La4SbAsSe2 [P2/m] was studied in r2SCAN+rVV10, where its elastic constant (C46) equals 23.3 GPa.
the Mg-Zr-Cu-Zn compound MgZrCuZn [F-43m, #216] was studied in r²SCAN, where its interband ε2 (3 eV) equals 8.8 and its interband ε2 (5 eV) equals 12.
Tl2SnI4 [Cmmm] was studied in r2SCAN+rVV10, where its nearest neighbours (Sn–I) equals 3.21 Å and its nearest neighbours (Tl–I) equals 3.44 Å.
C16H16HgN2O8S2 [P-1, #2] was studied in r2SCAN+rVV10, where its quadrupole coupling size (S) equals 24.5 MHz and its highest NQR line (S) equals 13.9 MHz.